Computed values

Cu1 Pt1 S3 Sb1 (P2_12_12_1) by r2SCAN with spin–orbit coupling -> valence spin splitting 22 meV, conduction spin splitting 56 meV
As1 Cs1 O3 (P2_1/c) by r2SCAN shifted to the HSE06 gap -> refractive index at 589 nm (along b) 1.64, refractive index at 589 nm (at 53° from a) 1.66, refractive index at 589 nm (at 30° from c) 1.67
Be1 K2 Se4 Si1 (Fddd) by r2SCAN+rVV10 -> distance to the next valence band 0.00 eV
Co4 Rh3 (I4/mmm) by r2SCAN -> net magnetic moment 1.5 μB/atom
Al2 Mg1 Ni1 (Cmcm) by r2SCAN -> formation energy -0.4 eV/atom
Ba3Ga2 (C2/c) by r2SCAN -> elastic constant (C46) 1.2 GPa
Ba1 Br1 I2 K1 (Cmcm) by r2SCAN+rVV10 shifted to the HSE06 gap -> onset of direct absorption at 1 per μm 5.01 eV, calculated onset above band gap 0.54 eV, onset of direct absorption at 10 per μm 5.28 eV, direct absorption at 589 nm 0.00 per μm, efficiency of an ideal solar cell 0.5 μm thick by direct absorption 0.0 %
In3 Ir2 Zr3 (P-62m) by r2SCAN -> absorption of a small sphere in water (400 to 700 nm) 13 μm²/μm³, absorption of a small sphere in water (700 to 1350 nm) 4.1 μm²/μm³
SrCa2Ag9 (R-3m) by r2SCAN -> absorption of a small sphere in water (400 to 700 nm) 56 μm²/μm³, absorption of a small sphere in water (700 to 1350 nm) 2.1 μm²/μm³
Ba3 Sb3 Sr1 (P2_13) by r2SCAN+rVV10 -> formation energy -1.3 eV/atom
SrCaPb (Pnma) by r2SCAN -> hole mass (along a) 0.17 m_e, hole mass (along b) 1.6 m_e, hole mass (along c) 2.0 m_e
Co8 Fe3 Ga5 (R-3m) by r2SCAN -> states at the Fermi level per eV per atom of its element (Fe 3d) 0.12, states at the Fermi level per eV per atom of its element (Co 3d) 0.39, states at the Fermi level per eV per atom of its element (Ga 4s) 0.031, states at the Fermi level per eV per atom of its element (Ga 4p) 0.18
Ba1 Fe1 Si3 (I4mm) by r2SCAN -> electrons per atom (filled shells, Ba 5p) 5.9, band centre from the Fermi level (filled shells, Ba 5p) -13.03 eV, electrons per atom (filled shells, Fe 3d) 6.9, band centre from the Fermi level (filled shells, Fe 3d) -2.08 eV, electrons per atom (filled shells, Si 3p) 3.0, band centre from the Fermi level (filled shells, Si 3p) -3.25 eV
O6 Pt1 Rb2 U1 (Fm-3m) by r2SCAN with spin–orbit coupling -> valence spin splitting 0.00 meV, valence spin splitting coefficient α 0.00 eV Å, conduction spin splitting 0.00 meV, conduction spin splitting coefficient α 0.00 eV Å
Hf3 Sc1 (Imm2) by r2SCAN -> elastic constant (C11) 182 GPa, elastic constant (C12) 56.6 GPa, elastic constant (C13) 53.0 GPa, elastic constant (C22) 175 GPa, elastic constant (C23) 53.2 GPa, elastic constant (C33) 182 GPa
S1 Sc6 Te2 (C2/m) by r2SCAN -> bulk modulus 77 GPa